DFT results

DFT (r2SCAN) predicts that intermetallic MoCrRh$_6$ [P4/mmm] has a magnetization of 0.24 T and a spin polarization at the Fermi level of 36 %.
r²SCAN+U gives Na$_2$Cu(SeO$_4$)$_2$ [P-1] a magnetization of 0.063 T.
r²SCAN+U gives the sodium molybdenum fluoride NaMoF$_6$ [C2/m] a magnetization of 0.088 T.
DFT (r2SCAN) predicts that intermetallic Fe$_3$PdPt$_2$ [Imma] has a magnetization of 1.49 T and a spin polarization at the Fermi level of -59 %.
r²SCAN+U predicts that Rb2NiPt2O6 [C2/m] has a magnetization of 0.15 T.
r²SCAN+rVV10 predicts that Cu2AlCl6 [Ibam] has a magnetization of 0.053 T and a spin polarization at the Fermi level of -100 %.
DFT (r2SCAN) gives the titanium selenide Ti$_3$Se$_4$ [P6$_3$/m] a magnetization of 0.004 T and a spin polarization at the Fermi level of -9 %.
DFT (r2SCAN) predicts that GdVO$_2$(SeO$_3$)$_2$ [P2$_1$/m] has a magnetization of 0.51 T.
r²SCAN+rVV10 gives C$_{10}$H$_{10}$Br$_2$Cl$_4$CoN$_2$ [P-1] a magnetization of 0.087 T.
DFT (r2SCAN) predicts that the europium copper phosphide EuCu$_4$P$_3$ [P4/mmm] has a magnetization of 0.65 T and a spin polarization at the Fermi level of 8 %.
r²SCAN+rVV10 predicts that PaH$_2$I$_2$ [R-3m] has a magnetization of 0.10 T and a spin polarization at the Fermi level of 100 %.
DFT (r2SCAN) gives intermetallic YSc$_2$In [I-4m2] a magnetization of 0.24 T and a spin polarization at the Fermi level of 39 %.
DFT (r2SCAN) gives intermetallic La$_5$FePb$_3$ [P6$_3$/mcm] a magnetization of 0.041 T and a spin polarization at the Fermi level of -76 %.
r²SCAN+rVV10 predicts that Ta$_2$VSe$_4$S$_2$ [R3m] has a magnetization of 0.16 T and a spin polarization at the Fermi level of -1 %.
DFT (r2SCAN) gives the molybdenum manganese gallium carbide MoMnGaC [P6$_3$mc] a magnetization of 0.49 T and a spin polarization at the Fermi level of -57 %.
DFT (r2SCAN) predicts that the uranium platinum carbide U$_2$PtC$_2$ [I4/mmm] has a magnetization of 0.48 T and a spin polarization at the Fermi level of 35 %.